{"formula": "Sc2Mn3Si5", "sg": "Ibam", "xc": "r2SCAN+SOC", "Sc orbital magnetic moment (spin quantization axis along a) [μ_B]": 0.000, "μ_orb of Sc (spins ∥ b) [μ_B]": -0.002}
{"formula": "LaMnInTe3", "sg": "Cmcm", "xc": "r2SCAN+SOC", "magnetocrystalline anisotropy K [MJ/m³]": 0.0081, "anisotropy energy E_ani [meV per magnetic atom]": 0.010}
{"formula": "La4Mg3Ir2", "sg": "P2/m", "case": "iridium-193 Mössbauer spectra", "xc": "r²SCAN", "Ir quadrupole splitting [mm/s]": 4.48, "Vzz at the Ir nucleus [×10²¹ V/m²]": 26.2, "η of the EFG at Ir": 0.82}
{"formula": "HfCoIn", "sg": "Cmcm", "xc": "r²SCAN", "mean spins by Hirshfeld partitioning (Co) [μB]": 0.88}
{"formula": "amorphous SiO2/largely crystalline HfO2 with an oxide layer of 75% P and 25% Y", "xc": "r²SCAN", "remark": "a learned potential made the glass", "ΔVth [V]": -0.420, "ΔE per cation vs. crystalline oxide [eV]": -0.749}
{"formula": "Te2SO7", "sg": "Pmn21", "case": "Nb on Te's site", "xc": "r2SCAN+rVV10 with HSE06 band edges", "remark": "further charges may be stable", "(+1/−1) thermodynamic transition level above the valence band edge [eV]": 3.05, "(+1/−1) thermodynamic transition level below the conduction band edge [eV]": 1.91, "(−1/−3) thermodynamic transition level above the valence band edge [eV]": 3.42, "(−1/−3) thermodynamic transition level below the conduction band edge [eV]": 1.53}
{"formula": "IrBiSb", "sg": "P21/c", "xc": "r²SCAN", "Vzz at the Ir nucleus [×10²¹ V/m²]": 16.4, "η of the EFG at Ir": 0.56, "Ir quadrupolar coupling constant CQ (absolute value) [MHz]": 323, "highest nuclear quadrupole resonance frequency of iridium [MHz]": 169}
{"formula": "NbCoAu", "sg": "I4mm", "xc": "r2SCAN+SOC", "orbital magnetic moment of niobium with spins along [0 0.12 1] [μ_B]": 0.001, "orbital magnetic moment of cobalt with spins along [0 0.12 1] [μ_B]": 0.079, "orbital magnetic moment of niobium with spins along [0 1 −0.02] [μ_B]": 0.004, "orbital magnetic moment of cobalt with spins along [0 1 −0.02] [μ_B]": 0.054}
{"formula": "K2IrBr4F2", "sg": "C2/m", "xc": "r2SCAN+rVV10", "absolute local spin moment on Ir including SOC [μ_B]": 0.15}
{"formula": "BaW2TeO9", "sg": "P21", "case": "Te on W's site, site 2a at 0.28 0.52 0.26", "xc": "r2SCAN with HSE06 band edges", "(+1/0) thermodynamic transition level above the valence band edge [eV]": 1.35, "(+1/0) thermodynamic transition level below the conduction band edge [eV]": 3.26, "(0/−2) thermodynamic transition level above the valence band edge [eV]": 3.19, "(0/−2) thermodynamic transition level below the conduction band edge [eV]": 1.42}
{"formula": "BaMo3(BO3)4", "sg": "C2", "xc": "r2SCAN+U", "u_rms(B) along a at 298 K [Å]": 0.076, "u_rms(B) along b at 298 K [Å]": 0.069, "B c-axis RMS displacement at 298 K [Å]": 0.072, "u_rms(O) along a at 298 K [Å]": 0.094, "u_rms(O) along b at 298 K [Å]": 0.083, "O c-axis RMS displacement at 298 K [Å]": 0.089}
{"formula": "Ni8RuS8", "sg": "Fm-3m", "xc": "r²SCAN", "Curie point [K]": 40, "magnetic ordering temperature in the mean-field approximation [K]": 49, "paramagnetic Curie–Weiss temperature [K]": 49, "spin-wave stiffness [meV Å²]": 506, "exchange stiffness [pJ/m]": 1.8}